Computed values

## Fe7Co (space group I4/mmm)
N12 results
density of states within about 0.2 eV of the Fermi energy: 0.890 states/eV per atom
spin polarization near the Fermi level: 27.18 %
largest local spin magnetic moment μ_spin: 2.379 μB

## MgSc2O (space group R-3m)
HSE12 results
density of states within about 0.2 eV of the Fermi energy: 0.393 states/eV per atom
average electron speed at the Fermi level: 4.532 10⁵ m/s
arithmetic mean of the Voigt and Reuss shear moduli: 52.14 GPa
aggregate Young's modulus Y (VRH): 129.6 GPa
C11: 191.6 GPa
C12: 37.28 GPa

## PdTeSe (space group Pmn2_1)
PBEsol results
density of states within about 0.2 eV of the Fermi energy: 0.579 states/eV per atom
arithmetic mean of the Voigt and Reuss shear moduli: 16.68 GPa
aggregate Young's modulus Y (VRH): 47.23 GPa
Hill-averaged Poisson ratio: 0.416
polycrystalline longitudinal sound velocity: 3.869 km s⁻¹
vt (polycrystal): 1.471 km s⁻¹

## Y3Pd3CdPb2 (space group Amm2)
OFR2 results
density of states within about 0.2 eV of the Fermi energy: 0.588 states/eV per atom

## infinite-layer SrCuO2 (space group P4/mmm), at 2 GPa
LDA results
density of states within about 0.2 eV of the Fermi energy: 0.180 states/eV per atom
average electron speed at the Fermi level: 6.697 10⁵ m/s

## FeGeAl (space group I4mm)
LDA results
density of states within about 0.2 eV of the Fermi energy: 0.521 states/eV per atom
average electron speed at the Fermi level: 2.685 10⁵ m/s
spin polarization near the Fermi level: -14.76 %
largest local spin magnetic moment μ_spin: 0.908 μB

## Zr3N (space group P6322), on the lattice of Zr3O
MS1 results
remark: doubtful: the average over energy may be far from the value at the Fermi level itself, and can even change the other way
density of states within about 0.2 eV of the Fermi energy: 0.610 states/eV per atom

## LaEuAg2Cu2Ge4 (space group C222)
HSEsol results
density of states within about 0.2 eV of the Fermi energy: 0.234 states/eV per atom
spin polarization near the Fermi level: 5.10 %
largest local spin magnetic moment μ_spin: 6.930 μB

## URuGa5 (space group P4/mmm), +1.2% shear strain between [110] and [001]
PBEsol results
remark: not the ground state
density of states within about 0.2 eV of the Fermi energy: 0.836 states/eV per atom
spin polarization near the Fermi level: 6.26 %
largest local spin magnetic moment μ_spin: 1.305 μB
ΔE vs. the undeformed cell: 0.736 meV atom⁻¹
shearing stress: 1.116 GPa

## ZrV5C4 (space group P3m1), on the lattice of ZrTi5C4
r²SCAN results
remark: doubtful: a control may not isolate what it is meant to, or may not be quite as described
density of states within about 0.2 eV of the Fermi energy: 0.662 states/eV per atom

## CoPtSn8 (space group C222)
N12 results
density of states within about 0.2 eV of the Fermi energy: 0.510 states/eV per atom

## PdNb2Se6 (space group C2/m), +1.5% biaxial strain in the (100) plane
rev-vdW-DF2 results
density of states within about 0.2 eV of the Fermi energy: 0.557 states/eV per atom
ΔE vs. the undeformed cell: 1.878 meV atom⁻¹
average of the two in-plane principal stresses (tension taken as positive): 0.969 GPa

## ordered YAs0.5Sb0.5 (space group P3m1), at 1.5 GPa
AM05 results
density of states within about 0.2 eV of the Fermi energy: 0.176 states/eV per atom

## Y4PSe2Te (space group P2/m)
r²SCAN results
density of states within about 0.2 eV of the Fermi energy: 0.373 states/eV per atom

## D023 MnPd3 (space group I4/mmm), +2% biaxial strain in the (100) plane
MGGAC results
density of states within about 0.2 eV of the Fermi energy: 0.661 states/eV per atom
spin polarization near the Fermi level: -31.51 %
largest local spin magnetic moment μ_spin: 4.256 μB
measured: unstrained MnPd3 (tetragonal, I4/mmm): ordered moment = 4.1 μB (for Mn, 77 K)

## MgSc2Sn2 (space group P4/mbm)
PBEsol results
density of states within about 0.2 eV of the Fermi energy: 0.465 states/eV per atom

## Ti3Co3NiPtAl2 (space group Cm), -3.6% uniaxial strain along [010]
BEEF-vdW results
density of states within about 0.2 eV of the Fermi energy: 0.776 states/eV per atom
spin polarization near the Fermi level: 5.01 %
largest local spin magnetic moment μ_spin: 1.004 μB

## Hf3TiCu2 (space group Amm2)
rMS-RPBEl results
density of states within about 0.2 eV of the Fermi energy: 0.526 states/eV per atom

## V2Pt3Zn (space group P4/mmm), +1.6% biaxial strain in the (110) plane, other dimensions held
r²SCAN results
density of states within about 0.2 eV of the Fermi energy: 0.584 states/eV per atom
ΔE vs. the undeformed cell: 10.88 meV atom⁻¹
average of the two in-plane principal stresses (tension taken as positive): 7.392 GPa

## titanium (space group R-3m), +1.6% uniaxial strain along [1-100]
PBEsol results
density of states within about 0.2 eV of the Fermi energy: 1.262 states/eV per atom
average electron speed at the Fermi level: 2.742 10⁵ m/s
ΔE vs. the undeformed cell: 1.159 meV atom⁻¹
uniaxial stress (tension positive): 1.538 GPa

## Ca2ScAg4Ge3 (space group P-4m2)
SCAN results
density of states within about 0.2 eV of the Fermi energy: 0.390 states/eV per atom

## BaRuPF (space group P4/nmm)
LDA results
density of states within about 0.2 eV of the Fermi energy: 0.305 states/eV per atom

## beta-molybdenum monoboride (space group Cmcm)
PBEsol results
remark: doubtful: the k-mesh, or the interpolation on it, may be too coarse
density of states within about 0.2 eV of the Fermi energy: 0.456 states/eV per atom
average electron speed at the Fermi level: 5.698 10⁵ m/s

## Pt3Ni5 (space group I-4m2)
BEEF-vdW results
density of states within about 0.2 eV of the Fermi energy: 1.502 states/eV per atom
spin polarization near the Fermi level: -72.07 %
largest local spin magnetic moment μ_spin: 0.800 μB

## W4Mo3 (space group R-3m), +2.4% biaxial strain in the (0001) plane
r2SCAN+SOC results
density of states within about 0.2 eV of the Fermi energy: 0.438 states/eV per atom
ΔE vs. the undeformed cell: 27.38 meV atom⁻¹
average of the two in-plane principal stresses (tension taken as positive): 11.40 GPa

## Sr6Pt2Au (space group P-31m), -1.2% biaxial strain in the (0001) plane
r²SCAN results
remark: doubtful: the k-mesh, or the interpolation on it, may be too coarse
density of states within about 0.2 eV of the Fermi energy: 0.491 states/eV per atom

## Rb2IrCl2Br4 (space group I4/mmm)
PBEsol results
density of states within about 0.2 eV of the Fermi energy: 0.775 states/eV per atom

## TiSnPtTe6 (space group Cm), -3.6% biaxial strain in the (010) plane
LDA results
density of states within about 0.2 eV of the Fermi energy: 0.310 states/eV per atom

## Ni3Fe2Co2 (space group Imm2)
r²SCAN results
density of states within about 0.2 eV of the Fermi energy: 0.760 states/eV per atom
spin polarization near the Fermi level: -63.65 %
largest local spin magnetic moment μ_spin: 2.921 μB

## SrCaPd2Ga4Si2 (space group C2)
r²SCAN results
density of states within about 0.2 eV of the Fermi energy: 0.268 states/eV per atom

## Ga5N2PAs2 (space group Imm2)
AM05 results
density of states within about 0.2 eV of the Fermi energy: 0.015 states/eV per atom

## ZrIr6Al (space group P4/mmm)
MGGAC results
density of states within about 0.2 eV of the Fermi energy: 0.740 states/eV per atom